Calculated properties

InRbP (C2/m, #12); r2SCAN+rVV10+SOC; energy of formation: -0.54 eV per atom
Sb₄Se₃Te₃ (Immm, #71); HSE06 (remark: doubtful: it includes the strain energy of another functional's geometry); energy of formation: 0.06 eV per atom
TlAsTe2 (R3m); PET-OMat-S (machine-learned potential); energy of formation: -0.13 eV per atom
Ca3Zn2Cd2 (Immm); LDA (remark: doubtful: it includes the strain energy of another functional's geometry); energy of formation: -0.27 eV per atom
CuCo₂Zr₂ (P4/mbm, #127); r2SCAN+rVV10; energy of formation: -0.11 eV per atom
La2RhPdGe4 (Amm2); r2SCAN; energy of formation: -0.91 eV per atom
Sr4ZnCdO6 (C2/m); PBEsol; energy of formation: -2.20 eV per atom
NiTi₃ (Cmcm, #63); HSE06 (remark: doubtful: it includes the strain energy of another functional's geometry); energy of formation: -0.12 eV per atom